We ran r2SCAN on the Ag_Cu + O_i defect complex in cubic Cu [Fm-3m] (separated by 2.26 Å, 4 host atoms adjacent to both, 5 Cu around O, 108-site supercell) and found that its shortest oxygen-copper distance is 1.87 Å.